At the r2SCAN+rVV10 level, a surface Ti atom (bonded to 7 Si, and to O and C of the adsorbate; level with the adsorbate-free surface's top heavy atom; one of 2 alike) beside intact adsorbed W(CO)6 on bare C54-TiSi2(001) (coverage 0.64 per nm²) (remark: the thin slab distorts; the surface is metastable, as it has a lower form; at best metastable, as a reacted form is lower) shows a minimum Ti–Si bond length of 2.56 angstrom, a largest bond length d(Ti–Si) of 2.97 angstrom, a bond length between surface Ti and adsorbate O of 1.89 angstrom and a bond length between surface Ti and adsorbate C of 2.18 angstrom.